Calculated properties

compound; space group; case; method; result
tetragonal Hf1 N5 Nb1 Zr3; I4mm, tetragonal; -; r²SCAN; "unit-cell parameter a 3.202 Å; unit cell dimension c 22.84 Å; density ρ 8.723 g/cm³; mean nearest-neighbour distance 2.244 Å; minimum nearest-neighbour distance 2.178 Å"
In2AlPSb2; I-4m2; Si substituting for Al, 1 in 5; r²SCAN; "unit-cell parameter a 4.386 Å; unit cell dimension c 18.76 Å; mean distance between the dopant and its 4 nearest neighbours 2.625 Å; relative change in mean atomic volume 0.557 %"